Measurements on CdSe (hexagonal, P63mc) find a thermal conductivity of 0.09 W/(cm K), or 9 W/(m K). With Boltzmann equation in r²SCAN+rVV10, we obtain for zinc-blende CdSe (space group F-43m) a share of the lattice thermal conductivity that is tunnelling between modes at 300 K by the Boltzmann equation in r2SCAN of 2.09 %, a ratio of the best direction's lattice thermal conductivity to the worst's at 300 K by the Boltzmann equation in r2SCAN of 1.00, a lattice thermal conductivity in its worst direction at 300 K by the Boltzmann equation in r2SCAN of 7.07 W/(m K), a mean width of the phonons, as a share of their frequency, in r2SCAN with dispersion forces at 300 K of 2.6 % and a mean lattice thermal conductivity at 300 K by the Boltzmann equation in r2SCAN of 7.07 W/(m K).